Simulation summary

At the LAK on r2SCAN geometries level, an O atom (neighbours Zn at 1.87 Å (which has 4 O), Zn at 1.96 Å (4 O), In at 2.10 Å (5 O); H at 2.27 Å; 2.27 Å from the defect) at interstitial H (charge 0; as H on metal; nearest metals Zn at 1.8 Å, Zn at 1.8 Å, In at 2.1 Å, Zn at 2.9 Å and In at 3.5 Å) in a-In–Ga–Zn–O with cation ratio In:Ga:Zn = 5:1:6 (remark: a learned potential made the glass; the structure isn't a minimum in HSE06; this form is never the stable one in HSE06) shows a l = 0 component of the spin population in the atom's PAW augmentation sphere of 0.004 electrons and a np↑ − np↓ within the atomic PAW sphere of 0.127 electrons.